Q: What does PET-OMat-S (machine-learned potential) give for CGe3 (#187)?
A: The elastic constant C44 is 38.09 GPa, the Poisson's ratio (Hill average) is 0.222, the longitudinal speed of sound in a polycrystal is 4.699 km/s, the transverse speed of sound in a polycrystal is 2.811 km/s and the elastic Debye temperature is 352.4 K.